Computed values

When the SrSnO3/SrxPb1−xHfO3 (x = 0.5) interface grown on PrScO3(001) is calculated with a dielectric-dependent hybrid + SOC, the VBO (first layer relative to the second layer) is -1.455 eV, the theoretical energy gap of the first layer is 4.331 eV and the theoretical energy gap of the second layer is 4.147 eV.
When a film of LaSe(100) [Fm-3m] on Ba5Nb4O15(0001) [P-3m1] is calculated with r2SCAN+rVV10 (remark: this method failed a lab check: work of separation), the ideal work of separation (W_sep) is 1.10 J/m2.
When Bi3Sc on an Al2O3 substrate is calculated with r2SCAN (remark: a learned potential made the glass; this method failed a lab check: effective work function on HfO₂), the metal gate effective work function is 4.062 eV.
When a film of ScGe(010) [Cmcm] on Rb2P3(011) [Fmmm] is calculated with r2SCAN+rVV10 (remark: this method failed a lab check: work of separation), the ideal work of separation (W_sep) is 0.83 J/m2.
When SnSe2/ZrNI bilayer is calculated with r2SCAN+rVV10 with HSE06 band edges (remark: this method failed a lab check: barrier for holes), the VBO (bottom layer relative to the top layer) is 1.124 eV.
When Pm-3m FeCo(110) on P63mc CdS(10-10) is calculated with r2SCAN+rVV10, the minimum distance across the interface d_min is 2.30 angstrom and the dipole potential step across the interface is 0.36 eV.
When P-3m1 SiTe2(10-10) on I-42d ZnSiAs2(110) is calculated with r2SCAN+rVV10 (remark: this method failed a lab check: work of separation), the ideal work of separation (W_sep) is 0.53 J/m2.
When GaN with a Be0.8La0.2O1.1 overlayer is calculated with r2SCAN with hybrid band edges (remark: a learned potential made the glass), the valence-edge offset (barrier for holes) is 1.44 eV.
When a film of InGaSb2(100) [P-4m2] [zincblende (110)] on SrAl4O7(001) [C2/c] is calculated with r2SCAN+rVV10, the ideal work of separation (W_sep) is 0.89 J/m2, the minimum distance across the interface d_min is 2.16 angstrom and the dipole potential step across the interface is 0.45 eV.
When amorphous In2O3 on 4H-SiC is calculated with r2SCAN with hybrid band edges (remark: a learned potential made the glass; this method failed a lab check: barrier for electrons), the conduction-edge offset (barrier for electrons) is -2.971 eV.
When Zr(0001) on top of antifluorite-type Li2O(111) is calculated with r2SCAN+rVV10, the vertical distance across the interface is 2.73 angstrom.
When a film of AuZn(110) [Pm-3m] on CdSe(110) [F-43m] is calculated with r2SCAN+rVV10 (remark: this method failed a lab check: work of separation), the ideal work of separation (W_sep) is 0.88 J/m2.